First-principles data

PBEsol gives Hf₂ZrIn₃ (Cmmm) an elastic Debye temperature of 279.5 K. PBEsol predicts that TiTaMo₂ (Cmcm) has an elastic Debye temperature of 276.0 K.